ScGaGeO in R-3m / MACE-MPA-0 (machine-learned potential) (remark: doubtful: it relaxed to a cell whose proportions differ from the given one's by over 8%) / ΔH<sub>f</sub>: -1.33 eV/atom
HfZrGe<sub>2</sub>S<sub>8</sub> in P2 / HSE06@PBE / calculated electronic band gap: 2.12 eV
RuIrCuPt in P4mm / DFT-PBEsol / calculated electronic band gap: 0.00 eV
ScNb<sub>2</sub>AsS<sub>4</sub> in P-3m1 / PET-OMat-S (machine-learned potential) / lowest zone-center optical phonon frequency (negative if imaginary): -71.90 1/cm